With r²SCAN, we obtain for Ba2MgAg4Ga3 (P-4m2) a lightness in the CIE L*a*b* color space of 84, a CIELAB red-green coordinate a* of -3, a b* of 7 and a chroma (C*ab) of 7.
With r²SCAN, we obtain for CoAl12 (Im-3) a lightness in the CIE L*a*b* color space of 90, a CIELAB red-green coordinate a* of 1, a b* of 0.00 and a chroma (C*ab) of 1.
With r²SCAN, we obtain for Sc5RhIr4 (P4/mmm) a lightness in the CIE L*a*b* color space of 78, a CIELAB red-green coordinate a* of 3, a b* of 27 and a chroma (C*ab) of 27.
With r²SCAN, we obtain for Ba2Ir2In3Sn (Cm) a lightness in the CIE L*a*b* color space of 74, a CIELAB red-green coordinate a* of 3, a b* of 3 and a chroma (C*ab) of 5.
Calculations on Ta2Ru5AlB2 (P4/mbm) with r²SCAN yield a lightness in the CIE L*a*b* color space of 77, a CIELAB red-green coordinate a* of -1, a b* of 0.00 and a chroma (C*ab) of 1.
With r²SCAN, we obtain for Nb2As (Pnma) a lightness in the CIE L*a*b* color space of 79, a CIELAB red-green coordinate a* of 1, a b* of 3 and a chroma (C*ab) of 3.
Calculations on Sc5ZrAs6 (C2/m) with r²SCAN yield a lightness in the CIE L*a*b* color space of 71, a CIELAB red-green coordinate a* of -1, a b* of 1 and a chroma (C*ab) of 2.
With r²SCAN, we obtain for Sr3Mg2Pd4 (C2/m) a lightness in the CIE L*a*b* color space of 76, a CIELAB red-green coordinate a* of 3, a b* of 7 and a chroma (C*ab) of 8.
Calculations on FeB-type NdPt with r²SCAN yield a lightness in the CIE L*a*b* color space of 73, a CIELAB red-green coordinate a* of -1, a b* of -6 and a chroma (C*ab) of 6.
Calculations on ordered Ta0.8Nb0.2Mn (P4/mmm) with r²SCAN yield a lightness in the CIE L*a*b* color space of 82, a CIELAB red-green coordinate a* of -1, a b* of -1 and a chroma (C*ab) of 1.
With r²SCAN, we obtain for MgZr2Pt9 (P4/mmm) a lightness in the CIE L*a*b* color space of 82, a CIELAB red-green coordinate a* of 1, a b* of -3 and a chroma (C*ab) of 3.
Calculations on Ti5Mn (P4/mmm) with r²SCAN yield a lightness in the CIE L*a*b* color space of 77, a CIELAB red-green coordinate a* of -1, a b* of -3 and a chroma (C*ab) of 3.